Computed values

We ran r2SCAN ΔSCF on r2SCAN+rVV10 geometries on a surface F atom (bonded to 2 Hf; 3.1 Å below the adsorbate-free surface's top heavy atom) beside intact adsorbed TaCl5 on F-terminated m-HfO₂(1̄11) (18.3 F nm⁻²) (areal coverage of 0.76 per square nanometer) (remark: its lab check passed, but had no case like this; the surface is metastable, as it has a lower form; partly dissociated, with a bond stretched by over 18%; a bond of the surface opens) and found that its binding energy Eb of the fluorine 1s level with respect to the vacuum level of the surface without adsorbates (calibrated to one measured line) is 693.39 eV.